Relaxed structures from a DFT study of these cases:
- an In vacancy with added 2 H near the interface of amorphous Al2O3 on bixbyite In2O3(001)
- an In vacancy near the interface of amorphous Al2O3 on bixbyite In2O3(001)

They can include metastable forms and reference structures, such as a clean host or a free molecule. Learned potentials proposed many of the starting structures, and made any amorphous part.

A periodic cell (Al44H2In47O138, charge -1), relaxed in r2SCAN:
231
Lattice="10.1571 0 0 0 10.1571 0 0 0 26.5713" pbc="T T T"
O 6.555 4.003 0.127
O 1.952 4.515 0.18
O 3.875 9.409 0.324
In 2.651 7.712 0.915
In 0.097 4.934 1.026
In 7.883 2.661 1.141
In 7.598 7.71 1.14
In 0.211 9.786 1.071
In 2.715 2.795 1.177
In 5.312 5.393 1.185
In 5.271 0.526 1.252
O 9.317 1.205 2.098
O 1.19 6.407 2.12
O 6.313 9.065 2.129
O 4.208 3.998 2.207
O 3.999 6.759 2.294
O 1.727 9.124 2.401
O 3.658 1.318 2.521
O 8.765 4.121 2.474
O 6.771 6.291 2.502
O 9.075 8.617 2.466
O 6.507 1.702 2.623
O 1.382 3.614 2.634
In 7.836 0.095 3.331
In 2.663 5.219 3.295
In 4.93 2.66 3.746
In 9.999 2.663 3.672
In 0.498 7.734 3.651
In 5.523 7.721 3.655
In 2.679 0.128 3.972
In 7.805 5.208 4.047
O 4.021 8.698 4.739
O 1.375 1.689 4.803
O 6.464 3.656 4.818
O 9.121 6.795 4.817
O 6.803 9.164 4.847
O 8.765 1.258 4.866
O 3.684 4.128 4.875
O 1.753 6.344 4.859
O 9.226 4.025 5.247
O 6.345 6.422 5.232
O 1.272 9.094 5.2
O 4.127 1.307 5.25
In 0.188 0.494 6.216
In 2.727 2.689 6.202
In 7.809 2.688 6.235
In 5.247 4.879 6.236
In 0.186 5.572 6.223
In 2.704 7.757 6.215
In 7.771 7.771 6.221
In 5.253 9.953 6.21
O 1.315 4.036 7.135
O 6.373 1.353 7.176
O 4.13 6.421 7.194
O 9.201 9.13 7.157
O 1.777 1.244 7.542
O 3.673 9.193 7.535
O 4.085 3.635 7.63
O 6.849 4.123 7.558
O 8.769 6.373 7.598
O 1.367 6.803 7.632
O 6.437 8.746 7.627
O 9.17 1.749 7.657
In 7.783 0.182 8.419
In 2.723 5.214 8.455
In 0.617 2.684 8.737
In 10.006 7.823 8.736
In 5.6 2.701 8.798
In 4.886 7.791 8.767
In 2.721 0.164 9.122
In 7.767 5.273 9.098
O 9.176 3.709 9.84
O 6.486 6.846 9.832
O 4.044 1.736 9.935
O 1.819 4.008 9.875
O 1.361 8.76 9.867
O 8.745 9.202 9.919
O 6.852 1.327 9.95
O 3.695 6.383 9.96
O 1.273 1.336 10.336
O 6.418 4.091 10.302
O 4.11 9.142 10.322
H 9.761 4.202 10.444
O 9.283 6.495 10.382
H 9.978 6.254 11.042
In 5.277 5.627 11.314
In 2.671 7.801 11.316
In 7.722 7.842 11.311
In 0.137 10.005 11.311
In 5.185 0.556 11.35
In 2.64 2.733 11.361
In 7.803 2.753 11.361
O 4.176 4.055 12.173
O 6.287 9.162 12.23
O 1.241 6.492 12.305
O 9.2 1.365 12.356
O 6.415 1.814 12.639
O 6.823 6.397 12.602
O 9.104 8.779 12.648
O 1.692 9.249 12.647
O 8.707 4.047 12.719
O 4.042 6.89 12.695
O 3.657 1.314 12.844
O 1.618 3.492 13.033
In 7.695 0.167 13.431
In 2.673 5.284 13.357
In 4.916 2.803 13.826
In 0.429 7.726 13.783
In 10.024 2.816 13.883
In 5.497 7.786 13.932
In 7.927 5.321 14.146
In 2.529 0.133 14.265
O 4.054 4.514 14.852
O 8.947 7.001 14.891
O 6.961 9.006 14.867
O 6.711 3.62 15.044
O 4.131 9.111 15.012
O 1.034 1.434 15.124
O 8.656 1.139 15.203
O 5.78 1.329 15.195
O 2.079 6.306 15.243
O 6.214 6.265 15.272
O 9.355 4.167 15.418
O 1.101 8.925 15.439
Al 7.256 2.066 15.767
Al 7.953 8.067 15.91
Al 4.747 0.238 16.06
Al 10.102 0.201 16.09
Al 5.886 4.774 16.118
O 3.327 1.249 16.321
Al 3.086 5.022 16.283
O 1.662 3.933 16.448
Al 1.692 7.4 16.63
Al 1.869 2.132 16.751
Al 0.098 4.819 16.755
O 9.099 9.062 16.9
O 4.605 4.109 17.17
O 7.383 4.909 17.337
O 0.182 6.543 17.261
O 7.002 7.68 17.352
O 7.327 2.116 17.544
O 5.612 10.026 17.521
O 0.572 1.115 17.552
O 3.045 6.297 17.577
O 1.413 8.594 17.992
Al 7.393 6.327 18.349
Al 9.814 8.121 18.313
Al 7.979 3.563 18.365
O 9.767 4.005 18.373
O 2.38 2.812 18.54
Al 5.838 8.479 18.456
Al 4.106 3.228 18.588
Al 6.525 0.896 18.695
O 4.17 8.251 18.959
O 5.889 6.496 19.224
Al 0.701 0.707 19.277
Al 3.811 6.43 19.276
Al 2.552 8.761 19.296
O 4.986 1.842 19.39
O 8.717 6.959 19.4
Al 1.054 3.591 19.472
O 6.8 9.444 19.565
O 9.702 9.507 19.623
O 6.895 3.929 19.698
O 4.17 4.581 19.713
O 2.398 0.282 19.792
O 7.685 1.453 20.044
O 2.181 7.251 20.108
O 0.243 2.174 20.206
O 1.782 4.713 20.639
Al 5.876 5.276 20.591
Al 8.192 9.864 20.651
Al 3.915 1.009 20.767
Al 6.472 2.57 20.902
O 4.361 6.343 21.203
Al 8.473 6.82 21.206
Al 1.536 6.314 21.436
O 3.074 2.426 21.535
Al 3.598 4.223 21.487
Al 9.277 2.28 21.624
O 5.533 1.211 21.734
O 7.231 5.718 21.682
O 5.418 3.927 21.778
O 7.829 8.399 21.784
O 3.721 9.482 21.771
O 9.974 6.175 21.933
O 9.125 0.542 22.038
O 7.759 2.987 22.082
Al 3.984 7.722 22.213
O 0.19 3.386 22.576
O 2.336 7.302 22.744
O 1.457 0.928 22.945
Al 1.875 2.8 22.912
Al 6.888 4.231 23.067
O 2.785 4.465 23.072
Al 2.912 10.141 23.186
Al 9.927 4.981 23.35
Al 6.91 8.299 23.345
Al 10.13 0.046 23.397
Al 5.703 1.178 23.476
O 5.191 7.754 23.523
O 0.093 8.537 23.928
O 6.873 10.016 23.993
O 4.081 0.901 24.119
O 8.402 4.691 24.115
O 6.09 5.39 24.147
O 6.148 2.722 24.159
O 7.931 7.374 24.418
O 0.86 5.836 24.485
Al 1.733 7.632 24.475
O 2.499 9.281 24.614
O 1.689 2.993 24.687
O 9.47 1.007 24.791
Al 4.836 6.361 24.902
Al 2.409 4.771 25.014
Al 7.476 5.786 25.24
O 3.129 6.765 25.342
Al 7.902 0.325 25.388
Al 9.435 7.755 25.382
O 4.203 4.591 25.547
Al 0.454 2.17 25.608
Al 5.322 3.22 25.629
Al 3.215 0.411 25.739
O 6.044 6.738 26.276
O 0.873 8.027 26.295
O 8.6 9.12 26.312
O 4.231 1.95 26.429
O 6.923 1.163 26.52
O 8.793 6.315 26.511
O 1.58 1.078 26.552
O 9.582 3.175 26.56

A periodic cell (Al44H2In47O138, charge +2, net moment 1 μB), relaxed in r2SCAN:
231
Lattice="10.1571 0 0 0 10.1571 0 0 0 26.5713" pbc="T T T"
O 6.711 4.104 0.061
O 2.127 4.529 0.156
O 3.913 9.327 0.317
In 0.196 4.932 1
In 2.644 7.705 0.971
In 0.23 9.774 1.074
In 7.968 2.693 1.171
In 2.767 2.752 1.172
In 5.325 5.39 1.172
In 7.642 7.697 1.181
In 5.281 0.476 1.288
O 9.342 1.204 2.088
O 1.22 6.394 2.127
O 6.352 9.057 2.148
O 4.277 3.957 2.18
O 4.02 6.735 2.308
O 1.741 9.116 2.417
O 3.688 1.284 2.537
O 8.837 4.136 2.488
O 6.786 6.271 2.513
O 9.11 8.609 2.49
O 6.553 1.693 2.59
O 1.426 3.605 2.592
In 7.871 0.091 3.344
In 2.702 5.202 3.293
In 4.97 2.634 3.74
In 10.046 2.67 3.677
In 0.524 7.723 3.677
In 5.556 7.699 3.674
In 2.703 0.113 3.991
In 7.838 5.198 4.056
O 4.052 8.681 4.748
O 1.398 1.682 4.804
O 6.493 3.639 4.805
O 8.805 1.247 4.872
O 3.707 4.109 4.854
O 1.785 6.332 4.865
O 9.155 6.785 4.87
O 6.841 9.153 4.863
O 1.299 9.086 5.221
O 4.156 1.299 5.257
O 9.25 4.018 5.268
O 6.393 6.41 5.257
In 0.211 0.482 6.231
In 2.744 2.68 6.187
In 7.829 2.657 6.216
In 5.247 4.869 6.199
In 0.222 5.566 6.238
In 2.732 7.752 6.225
In 7.814 7.772 6.244
In 5.28 9.935 6.204
O 1.341 4.033 7.133
O 6.401 1.319 7.183
O 4.169 6.415 7.211
O 9.243 9.115 7.206
O 1.783 1.262 7.548
O 6.82 4.08 7.518
O 3.706 9.193 7.542
O 4.09 3.626 7.617
O 6.473 8.72 7.647
O 9.172 1.748 7.69
O 8.818 6.376 7.723
O 1.398 6.8 7.656
In 7.816 0.145 8.427
In 2.753 5.209 8.439
In 0.613 2.71 8.726
In 5.583 2.65 8.753
In 4.926 7.798 8.77
In 10.06 7.8 8.806
In 7.649 5.239 9.009
In 2.742 0.198 9.096
O 9.176 3.88 9.817
O 1.383 8.843 9.848
O 6.865 1.301 9.945
O 1.817 4.037 9.866
O 6.561 6.835 9.902
O 4.041 1.753 9.952
O 3.727 6.396 9.964
O 8.757 9.144 9.969
O 6.386 4.064 10.294
H 9.836 4.448 10.267
O 4.131 9.156 10.313
O 1.25 1.373 10.355
O 9.75 6.581 10.9
In 2.66 7.846 11.235
In 7.805 2.736 11.267
In 5.251 5.618 11.321
In 0.131 10.045 11.33
In 5.17 0.571 11.356
In 2.613 2.767 11.351
In 7.757 7.851 11.407
O 0.733 6.676 11.881
O 4.145 4.071 12.213
H 9.291 4.819 12.168
O 6.247 9.171 12.263
O 9.19 1.498 12.372
O 6.418 1.882 12.619
O 8.683 4.231 12.65
O 6.743 6.417 12.658
O 3.875 6.878 12.702
O 9.062 8.929 12.72
O 1.679 9.19 12.65
O 3.599 1.348 12.851
O 1.453 3.668 12.906
In 2.663 5.263 13.43
In 7.621 0.224 13.467
In 4.89 2.801 13.839
In 0.357 7.78 13.803
In 10.035 2.808 13.936
In 5.418 7.803 13.955
In 2.496 0.126 14.272
In 7.82 5.402 14.255
O 3.92 4.444 14.889
O 1.766 6.496 14.942
O 8.84 7.084 14.885
O 6.875 9.046 14.9
O 4.083 9.11 15.021
O 1.034 1.483 15.13
O 6.689 3.641 15.054
O 8.644 1.19 15.2
O 5.765 1.334 15.174
O 6.057 6.232 15.3
O 9.323 4.22 15.35
O 1.035 9.025 15.432
Al 7.225 2.076 15.785
Al 7.918 8.168 15.943
Al 4.736 0.235 16.061
Al 10.083 0.236 16.11
Al 5.933 4.767 16.224
O 3.321 1.264 16.312
O 1.61 3.945 16.417
Al 3.144 4.835 16.415
Al 1.627 7.401 16.545
Al 0.045 4.825 16.746
Al 1.858 2.13 16.765
O 9.065 9.119 16.928
O 4.628 4.048 17.204
O 0.129 6.549 17.211
O 6.994 7.667 17.35
O 7.409 4.903 17.351
O 2.993 6.281 17.43
O 7.292 2.128 17.548
O 5.608 10.02 17.515
O 0.559 1.136 17.565
O 1.39 8.569 17.945
Al 9.798 8.134 18.315
Al 7.975 3.537 18.411
O 9.754 3.998 18.362
Al 7.403 6.331 18.365
O 2.37 2.846 18.514
Al 5.823 8.466 18.456
Al 4.106 3.189 18.642
Al 6.51 0.882 18.701
O 4.136 8.219 18.891
O 5.878 6.49 19.206
Al 2.524 8.752 19.247
Al 0.686 0.715 19.294
Al 3.776 6.428 19.257
O 4.973 1.816 19.4
O 8.718 6.953 19.412
Al 1.037 3.595 19.48
O 6.784 9.433 19.572
O 9.7 9.508 19.624
O 6.866 3.949 19.703
O 4.134 4.592 19.7
O 2.388 0.27 19.765
O 7.675 1.464 20.021
O 2.159 7.222 20.055
O 0.232 2.185 20.222
Al 5.85 5.297 20.602
Al 8.19 9.871 20.649
O 1.764 4.704 20.655
Al 3.902 0.985 20.777
Al 6.466 2.572 20.904
O 4.351 6.362 21.182
Al 8.451 6.809 21.222
Al 1.496 6.316 21.413
O 3.056 2.412 21.522
Al 3.572 4.211 21.486
O 5.532 1.2 21.725
Al 9.275 2.294 21.656
O 7.169 5.752 21.735
O 5.391 3.929 21.773
O 7.857 8.407 21.786
O 3.701 9.482 21.76
O 9.943 6.15 21.941
O 9.111 0.553 22.044
O 7.753 3.023 22.063
Al 3.96 7.731 22.184
O 0.182 3.375 22.628
O 2.309 7.298 22.71
Al 1.876 2.78 22.927
O 1.453 0.906 22.97
Al 6.823 4.218 23.079
O 2.805 4.44 23.081
Al 2.904 10.115 23.197
Al 6.97 8.322 23.342
Al 10.113 0.036 23.402
Al 9.876 4.97 23.375
Al 5.703 1.151 23.459
O 5.222 7.819 23.479
O 0.061 8.524 23.946
O 6.896 10.021 24.006
O 4.093 0.856 24.129
O 6.175 2.695 24.126
O 8.315 4.699 24.119
O 5.915 5.33 24.253
O 0.851 5.801 24.488
O 7.87 7.32 24.457
Al 1.714 7.578 24.466
O 2.533 9.206 24.61
O 1.739 2.97 24.701
O 9.482 1.014 24.805
Al 2.472 4.757 24.941
Al 4.915 6.66 24.866
O 3.183 6.639 25.233
Al 7.903 0.375 25.398
Al 7.431 5.683 25.364
Al 9.397 7.744 25.393
Al 0.504 2.143 25.604
O 4.297 4.36 25.599
Al 3.242 0.343 25.744
Al 5.541 2.993 25.732
O 6.028 6.79 26.307
O 0.885 7.982 26.291
O 8.579 9.15 26.33
O 6.88 1.344 26.425
O 1.619 1.035 26.548
O 4.281 1.854 26.47
O 8.801 6.306 26.539
O 9.676 3.191 26.565

A periodic cell (Al44H2In47O138, charge +2, net moment 1 μB), relaxed in r2SCAN:
231
Lattice="10.1571 0 0 0 10.1571 0 0 0 26.5713" pbc="T T T"
O 6.705 4.104 0.065
O 2.122 4.536 0.156
O 3.904 9.332 0.325
In 0.192 4.936 1.003
In 2.635 7.713 0.982
In 0.222 9.778 1.072
In 7.961 2.696 1.172
In 2.76 2.762 1.173
In 5.316 5.392 1.175
In 7.635 7.699 1.177
In 5.271 0.484 1.292
O 9.332 1.208 2.082
O 1.213 6.398 2.138
O 6.345 9.061 2.142
O 4.262 3.969 2.198
O 4.011 6.739 2.314
O 1.728 9.124 2.423
O 3.674 1.295 2.542
O 8.829 4.14 2.49
O 6.778 6.275 2.508
O 9.1 8.613 2.487
O 6.535 1.701 2.592
O 1.418 3.609 2.596
In 7.858 0.095 3.34
In 2.69 5.207 3.308
In 10.031 2.678 3.678
In 0.509 7.729 3.681
In 5.548 7.709 3.671
In 4.948 2.641 3.752
In 2.681 0.137 3.994
In 7.833 5.206 4.054
O 4.039 8.702 4.734
O 1.379 1.706 4.827
O 6.478 3.653 4.796
O 8.784 1.262 4.853
O 3.682 4.117 4.889
O 1.768 6.336 4.885
O 9.144 6.789 4.868
O 6.828 9.159 4.861
O 6.383 6.418 5.246
O 1.283 9.106 5.217
O 4.12 1.321 5.273
O 9.248 4.024 5.28
In 0.183 0.493 6.23
In 2.705 2.698 6.228
In 7.799 2.667 6.212
In 5.25 4.881 6.206
In 2.722 7.784 6.213
In 7.801 7.763 6.247
In 5.264 9.95 6.192
In 0.198 5.577 6.262
O 6.358 1.341 7.175
O 4.176 6.453 7.182
O 9.23 9.104 7.193
O 1.306 4.06 7.252
O 6.799 4.099 7.515
O 3.694 9.216 7.537
O 1.725 1.315 7.589
O 9.13 1.707 7.634
O 6.46 8.733 7.631
O 4.045 3.663 7.66
O 8.819 6.373 7.723
O 1.402 6.834 7.658
In 7.785 0.149 8.408
In 2.766 5.278 8.386
In 0.46 2.735 8.783
In 5.572 2.676 8.762
In 4.946 7.805 8.765
In 10.047 7.825 8.802
In 2.735 0.23 9.082
In 7.748 5.156 9.058
O 9.077 3.715 9.804
O 1.381 8.888 9.842
O 6.803 1.262 9.927
O 3.719 6.404 9.944
O 6.585 6.809 9.874
O 4.007 1.782 9.969
O 1.812 4.17 9.993
O 8.75 9.182 9.958
O 6.332 4.051 10.295
O 4.138 9.171 10.293
O 1.247 1.44 10.367
H 1.195 4.715 10.511
O 9.767 6.645 10.83
In 7.839 2.713 11.208
In 2.673 7.873 11.224
In 5.201 0.564 11.334
In 5.263 5.609 11.296
In 0.134 10.054 11.321
In 2.648 2.687 11.441
In 7.761 7.844 11.374
O 0.757 6.664 11.811
H 9.277 4.73 12.061
O 4.148 4.063 12.226
O 6.258 9.157 12.255
O 9.208 1.467 12.385
O 6.449 1.871 12.598
O 8.691 4.205 12.636
O 6.755 6.409 12.638
O 1.689 9.198 12.642
O 3.89 6.877 12.677
O 9.073 8.902 12.698
O 3.633 1.326 12.878
O 1.461 3.693 12.888
In 7.644 0.212 13.455
In 2.708 5.262 13.451
In 4.946 2.798 13.832
In 0.368 7.769 13.777
In 10.039 2.806 13.917
In 5.443 7.796 13.936
In 7.847 5.395 14.223
In 2.507 0.106 14.289
O 3.962 4.444 14.906
O 1.775 6.503 14.918
O 8.86 7.075 14.873
O 6.894 9.04 14.89
O 6.713 3.63 15.046
O 4.104 9.092 15.018
O 1.045 1.484 15.118
O 8.658 1.177 15.201
O 5.783 1.327 15.172
O 9.339 4.212 15.34
O 6.09 6.227 15.282
O 1.04 9.018 15.421
Al 7.245 2.064 15.785
Al 7.931 8.153 15.932
Al 4.754 0.224 16.053
Al 10.089 0.23 16.102
Al 5.947 4.761 16.205
O 3.329 1.244 16.303
O 1.63 3.938 16.404
Al 3.17 4.814 16.433
Al 1.637 7.393 16.533
Al 0.059 4.815 16.736
Al 1.869 2.12 16.754
O 9.076 9.106 16.922
O 4.656 4.036 17.211
O 0.145 6.538 17.201
O 7.42 4.897 17.343
O 7 7.66 17.341
O 3.007 6.273 17.422
O 7.308 2.12 17.548
O 5.621 10.017 17.512
O 0.572 1.128 17.556
O 1.402 8.561 17.934
Al 9.809 8.126 18.307
Al 7.985 3.535 18.405
O 9.767 3.991 18.353
Al 7.41 6.325 18.357
Al 5.834 8.462 18.448
O 2.385 2.843 18.505
Al 4.122 3.182 18.646
Al 6.524 0.876 18.699
O 4.147 8.215 18.885
O 5.886 6.483 19.201
Al 2.534 8.747 19.238
Al 0.695 0.709 19.287
Al 3.789 6.426 19.256
O 4.985 1.808 19.402
O 8.726 6.946 19.404
Al 1.048 3.588 19.473
O 6.797 9.426 19.567
O 9.711 9.501 19.618
O 6.877 3.941 19.7
O 4.143 4.588 19.7
O 2.397 0.265 19.758
O 7.684 1.457 20.025
O 2.169 7.218 20.048
O 0.241 2.179 20.215
O 1.772 4.699 20.649
Al 5.858 5.291 20.599
Al 8.201 9.864 20.646
Al 3.908 0.979 20.777
Al 6.473 2.565 20.903
O 4.361 6.362 21.178
Al 8.457 6.804 21.215
Al 1.502 6.313 21.406
O 3.06 2.407 21.52
Al 3.578 4.205 21.485
Al 9.279 2.289 21.648
O 5.537 1.196 21.726
O 7.176 5.747 21.731
O 5.397 3.925 21.771
O 7.864 8.402 21.783
O 3.705 9.481 21.761
O 9.949 6.147 21.934
O 9.121 0.548 22.041
O 7.758 3.016 22.064
Al 3.964 7.728 22.181
O 0.185 3.373 22.621
O 2.312 7.296 22.705
Al 1.879 2.778 22.926
O 1.458 0.906 22.973
Al 6.827 4.213 23.078
O 2.809 4.436 23.079
Al 2.908 10.114 23.199
Al 6.975 8.319 23.339
Al 10.117 0.036 23.405
Al 9.878 4.968 23.37
Al 5.705 1.148 23.46
O 5.226 7.816 23.476
O 0.063 8.524 23.947
O 6.899 10.018 24.004
O 4.096 0.856 24.133
O 6.176 2.693 24.126
O 8.318 4.697 24.118
O 5.917 5.326 24.252
O 0.851 5.801 24.484
O 7.872 7.318 24.456
Al 1.717 7.576 24.462
O 2.535 9.203 24.611
O 1.735 2.975 24.701
O 9.481 1.016 24.804
Al 2.472 4.76 24.939
Al 4.916 6.657 24.862
O 3.184 6.634 25.223
Al 7.902 0.376 25.398
Al 7.432 5.681 25.363
Al 9.399 7.743 25.393
Al 0.5 2.147 25.604
O 4.296 4.358 25.599
Al 3.236 0.345 25.746
Al 5.54 2.992 25.732
O 6.025 6.788 26.305
O 0.886 7.981 26.293
O 8.578 9.15 26.328
O 6.876 1.345 26.424
O 1.614 1.038 26.547
O 4.275 1.859 26.474
O 8.8 6.306 26.539
O 9.671 3.195 26.566

A periodic cell (Al44H2In47O138, charge +2, net moment 1 μB), relaxed in r2SCAN:
231
Lattice="10.1571 0 0 0 10.1571 0 0 0 26.5713" pbc="T T T"
O 9.609 3.171 0
O 6.588 4.003 0.127
O 1.985 4.549 0.201
O 3.886 9.399 0.33
In 2.666 7.71 0.912
In 0.11 4.942 1.01
In 7.9 2.659 1.135
In 7.609 7.701 1.125
In 0.226 9.778 1.062
In 5.287 0.521 1.241
In 2.728 2.8 1.158
In 5.317 5.381 1.167
O 9.331 1.198 2.095
O 1.188 6.405 2.138
O 6.328 9.061 2.121
O 4.213 4.003 2.219
O 4.006 6.755 2.293
O 1.73 9.12 2.412
O 3.666 1.318 2.517
O 8.784 4.119 2.482
O 6.777 6.287 2.5
O 9.078 8.605 2.474
O 6.514 1.697 2.623
O 1.403 3.601 2.635
In 7.842 0.088 3.298
In 2.66 5.221 3.271
In 10.002 2.667 3.639
In 0.498 7.737 3.643
In 5.528 7.719 3.619
In 4.922 2.652 3.723
In 2.669 0.149 3.947
In 7.815 5.208 4.026
O 4.036 8.717 4.716
O 8.758 1.26 4.845
O 1.364 1.713 4.821
O 6.451 3.664 4.787
O 6.814 9.171 4.846
O 3.655 4.135 4.897
O 1.759 6.337 4.879
O 9.136 6.789 4.859
O 6.359 6.429 5.232
O 1.274 9.11 5.206
O 4.099 1.334 5.266
O 9.23 4.022 5.275
In 5.254 9.964 6.147
In 0.17 0.515 6.176
In 2.692 2.713 6.202
In 7.779 2.666 6.169
In 5.228 4.888 6.171
In 0.194 5.569 6.217
In 2.723 7.787 6.158
In 7.775 7.772 6.193
O 9.202 9.143 7.141
O 6.343 1.345 7.17
O 4.162 6.454 7.176
O 1.292 4.073 7.268
O 6.786 4.105 7.489
O 3.684 9.22 7.514
O 1.704 1.326 7.583
O 9.107 1.711 7.627
O 1.412 6.84 7.63
O 6.461 8.746 7.614
O 4.027 3.671 7.674
O 8.824 6.404 7.713
In 7.771 0.159 8.388
In 2.751 5.283 8.377
In 10.074 7.903 8.643
In 5.59 2.69 8.728
In 4.936 7.808 8.701
In 0.436 2.725 8.752
In 2.737 0.245 9.039
In 7.734 5.166 9.004
O 9.11 3.791 9.786
O 6.56 6.811 9.844
O 1.384 8.873 9.824
O 6.854 1.296 9.93
O 4.02 1.802 9.947
O 3.703 6.428 9.939
O 8.76 9.086 9.922
O 1.786 4.181 10.043
O 4.176 9.216 10.245
O 6.324 4.064 10.273
O 1.25 1.445 10.377
H 1.019 4.628 10.437
O 9.944 6.592 10.919
In 2.765 7.948 11.194
In 5.234 0.611 11.287
In 7.868 2.816 11.253
In 5.263 5.611 11.261
In 7.646 7.883 11.346
In 0.126 10.023 11.301
In 2.679 2.703 11.382
O 0.754 6.633 11.835
O 4.096 4.12 12.237
O 9.173 1.379 12.348
O 6.213 9.186 12.255
O 6.41 1.874 12.585
O 6.718 6.438 12.62
O 9.043 8.82 12.644
O 1.675 9.126 12.609
O 3.927 6.939 12.664
O 8.607 4.068 12.762
O 3.556 1.383 12.88
O 1.543 3.631 13.141
In 7.628 0.202 13.427
In 2.823 5.403 13.533
In 4.957 2.79 13.845
H 1.991 3.133 13.851
In 0.306 7.821 13.877
In 9.775 2.801 13.954
In 5.452 7.806 13.973
In 7.826 5.349 14.168
In 2.453 0.138 14.283
O 3.817 4.285 14.922
O 1.799 6.621 14.931
O 8.826 7.026 14.903
O 6.925 9.023 14.877
O 4.069 9.091 15
O 1.007 1.645 15.095
O 6.665 3.594 15.108
O 8.603 1.185 15.197
O 5.744 1.279 15.164
O 6.009 6.144 15.255
O 0.903 9.232 15.282
O 9.271 4.209 15.439
Al 7.176 2.03 15.818
Al 7.945 8.147 15.949
Al 4.7 0.207 16.064
Al 10.026 0.297 16.1
O 3.269 1.223 16.271
Al 6.038 4.753 16.3
O 1.599 3.96 16.45
Al 3.207 4.68 16.519
Al 1.731 7.192 16.67
Al 1.833 2.137 16.753
Al 0.011 4.774 16.808
O 9.079 9.107 16.93
O 4.716 3.972 17.233
O 0.169 6.495 17.238
O 6.993 7.614 17.317
O 7.475 4.886 17.41
O 3.06 6.175 17.451
O 5.615 9.999 17.497
O 0.557 1.137 17.559
O 7.304 2.092 17.564
O 1.462 8.526 17.859
Al 9.847 8.14 18.301
O 9.775 3.962 18.419
Al 7.453 6.334 18.396
Al 5.848 8.441 18.433
O 2.419 2.855 18.497
Al 8.005 3.481 18.46
Al 6.522 0.85 18.713
Al 4.163 3.155 18.699
O 4.166 8.182 18.852
O 5.915 6.461 19.209
Al 2.562 8.739 19.213
Al 0.719 0.713 19.299
Al 3.842 6.412 19.325
O 4.985 1.746 19.404
O 8.772 6.981 19.398
Al 1.09 3.586 19.514
O 6.83 9.398 19.537
O 9.755 9.493 19.605
O 2.417 0.25 19.735
O 6.86 3.882 19.709
O 4.186 4.572 19.726
O 7.697 1.433 20.018
O 2.189 7.217 20.025
O 0.281 2.168 20.229
Al 5.908 5.266 20.618
O 1.824 4.713 20.652
Al 8.223 9.85 20.652
Al 3.946 0.963 20.804
Al 6.516 2.542 20.947
O 4.397 6.373 21.18
Al 8.513 6.826 21.224
Al 1.558 6.327 21.414
O 3.097 2.406 21.515
Al 3.63 4.192 21.523
Al 9.349 2.275 21.685
O 7.277 5.707 21.659
O 5.571 1.191 21.752
O 5.447 3.917 21.794
O 7.855 8.4 21.78
O 3.735 9.479 21.762
O 10.01 6.171 21.925
O 9.166 0.528 22.026
O 7.812 2.977 22.085
Al 4.021 7.724 22.231
O 0.249 3.393 22.596
O 2.361 7.304 22.709
O 1.481 0.927 22.951
Al 1.924 2.789 22.955
Al 6.926 4.202 23.099
O 2.845 4.436 23.099
Al 2.928 10.129 23.195
Al 0 0.031 23.405
Al 9.961 4.985 23.359
Al 6.944 8.297 23.356
Al 5.726 1.16 23.501
O 5.226 7.753 23.524
O 0.122 8.523 23.925
O 6.903 10.008 24
O 4.094 0.899 24.118
O 8.435 4.679 24.119
O 6.12 5.384 24.14
O 6.178 2.713 24.162
O 7.967 7.36 24.413
O 0.895 5.839 24.48
Al 1.757 7.616 24.463
O 2.527 9.261 24.613
O 1.723 2.994 24.721
O 9.492 1.005 24.785
Al 4.872 6.357 24.904
Al 2.45 4.785 25.036
Al 7.505 5.777 25.243
O 3.157 6.744 25.311
Al 7.929 0.321 25.395
Al 9.465 7.746 25.383
Al 0.472 2.164 25.614
Al 5.354 3.207 25.639
O 4.245 4.59 25.585
Al 3.226 0.4 25.744
O 6.075 6.736 26.276
O 0.9 8.017 26.298
O 8.628 9.114 26.314
O 4.251 1.942 26.431
O 6.941 1.16 26.517
O 8.819 6.309 26.511
O 1.596 1.066 26.555
